Calculated properties

Compound & Functional & Result \\
\hline
Si(III)–AlH–Ge migration path of O at the Si(110)–SiO2 boundary (structure D, bridging O replaced by AlH and the second Si(III) by Ge, across site 13, Si–O–Si = 137°) & HSE06 (CP2K, on relaxed structures, arrangements: 3, auxiliary basis: admm-tz2p) & net energy change on hopping 1.73 eV \\
B-segregated Σ5(310) boundary in Rh (interstitial position 1) & PET-MAD (a learned potential) & segregation energy per point defect -1.10 eV; boundary energy γ 0.58 J m-2; volume expansion per unit boundary area 0.495 Å \\
Si migration along the Si⁰–Si²⁺–O path at the Si(001)/SiO2 interface under +1.4% strain (model B, entry 46, Si–Si = 2.34 Å, ∠Si–O–Si = 150°) & HSE06 (CP2K, on relaxed structures) & formation energy with the atom's chemical potential taken in crystalline Si 4.47 eV \\
a Σ19(331) grain boundary in Cu with its tight atom taken out, in a 2-fold cell & r2SCAN meta-GGA & volume expansion per unit boundary area 0.317 Å; grain boundary specific resistivity 0.261 fΩ m² \\
C-segregated Σ5(310) boundary in Rh (interstitial position 1) & r2SCAN (VASP, on a learned potential's structure, cutoff ev: 450, mesh ang: 32, semicore: True) & segregation energy per point defect -0.71 eV \\
O migrating along the Si⁰–Si³⁺–O path at the Si(110)/SiO2 interface under +1.0% strain (model H, entry 52: Si–Si = 2.31 Å, Si–O–Si = 146°) & HSE06 (CP2K, on relaxed structures, auxiliary basis: admm-tz2p) & formation energy with the atom's chemical potential taken in crystalline Si -1.26 eV \\
As substituting for Ge in an amorphous Ti0.50(Si,Ge)0.50 contact film on Si0.5Ge0.5 (sample 7, site 3, 1 Ti and 3 Si neighbors) & a tunnelling model on HSE06 + spin-orbit coupling & common logarithm of the specific contact resistance ρc in Ω·cm² -8.92 \\
Se substituting for Si in the film (site 6, 7 Ti and 2 Si neighbors) of the amorphous Ti0.50Si0.50/Si contact (wide sample 3) & HSE06 (VASP, unrelaxed) & E_seg relative to the bulk -1.42 eV; electron Schottky barrier shift ΔφBn -0.001 eV \\
B(OH) insertion into H3CH2Si-SnH3 & CCSD(T) at the basis limit & insertion barrier relative to separated reactants 43.26 kJ/mol; energy change of the reaction -158.58 kJ/mol \\
a Σ17(530) grain boundary in Mo with C in hole 1 & r2SCAN (CP2K, on a learned potential's structure, transmission mesh ang: 130) & grain boundary specific resistivity 0.753 fΩ m² \\
sample 3 of the Si/amorphous Ti0.50Si0.50 junction with Si replaced by B at site 2 of the film (neighbour shell of 4 Ti and 4 Si) & HSE06 (VASP, unrelaxed, k points: 2) & E_seg relative to the bulk -1.14 eV; electron Schottky barrier shift ΔφBn 0.04 eV \\
elimination of CF2 from (H3C)3Si-CF3 & OrbMol (a learned potential, on PBE0 structures) & Ea 1.665 eV; reaction energy 0.761 eV \\
atomic oxygen on the Ru monolayer supported on Rh(111) at a strain of +0.7% & HSE06 (VASP, free layers: 2, layers: 4) & energy of adsorption of additional oxygen from 1/2 up to 1 monolayer coverage -1.93 eV \\
Σ = 3 (112) boundary in tungsten with carbon occupying interstice 1 (2-fold cell) & PET-MAD (a learned potential) & segregation energy per point defect -1.78 eV; volume expansion per unit boundary area 0.308 Å \\
(10-11) Ru GB with S solute occupying the substitutional site with more free volume & r2SCAN meta-GGA & segregation energy per point defect -0.56 eV; boundary energy γ -0.11 J m-2; volume expansion per unit boundary area 1.21 Å; grain boundary specific resistivity 0.586 fΩ m² \\
tin incorporated on the silicon site surrounded by 3 Ti, 2 Ge and 1 Si (plane 1, site 1) in sample 3 of Si0.5Ge0.5 contacted with amorphous Ti0.62(Si,Ge)0.38 & a tunnelling model on HSE06 + spin-orbit coupling & common logarithm of the specific contact resistance ρc in Ω·cm² -8.82 \\
Σ17(410) grain boundary in Cu with C in hole 1 and O in hole 2 and O in hole 3 and C for its roomy atom & r2SCAN (CP2K, on a learned potential's structure) & grain boundary specific resistivity 1.377 fΩ m² \\
O–Si(IV)–O hop of copper in the +1 charge state around site 70 in model B of amorphous SiO2 (∠Si–O–Si = 132° and 141°) & HSE06 (VASP, on relaxed structures, arrangements: 3, cutoff ev: 520, force limit: 0.025, mesh: 1, relaxer: hse06, test path: True) & activation energy for migration 3.03 eV \\
P-doped a-Ti0.50(Si,Ge)0.50/Si0.5Ge0.5 interface (sample 15, dopant on Si site 2 of the film, next to 1 Ti, 2 Ge and 2 Si) & HSE06 (VASP, unrelaxed, k points: 2) & E_seg relative to the bulk -0.6 eV; electron Schottky barrier shift ΔφBn -0.239 eV \\
Li diffusion via the O-Si⁴⁺-O path at the SiO2/Si(001) interface (model A, +1.0% strain, q = +1, around 30, ∠Si-O-Si = 161° and 154°) & r2SCAN (CP2K, on a learned potential's structure, repeats: 2x2x1) & activation energy for migration 0.83 eV \\
oxygen on a monolayer of Pt on Ir(111), after 1000 L of O2 at 450 K & kinetic Monte Carlo on the mean of r2SCAN and BEEF-vdW & O* coverage 0.00 ML \\
Σ17(410) copper grain boundary with sulfur replacing the host atom at the roomy site & LDA (CP2K, on a learned potential's structure, mesh ang: 28, transmission mesh ang: 130) & grain boundary specific resistivity 0.718 fΩ m² \\
Ge hopping along O-Si⁴⁺-O at a Si(110)/SiO2 interface, model D (around 20: Si-O-Si 140° and 144°) & HSE06 (VASP, on relaxed structures, arrangements: 3) & formation energy with the atom's chemical potential taken in crystalline Si 4.64 eV \\
elimination of SiO from H3Si-OSiF & MP2 (Psi4, basis: cc-pwCVTZ) & Ea 1.801 eV \\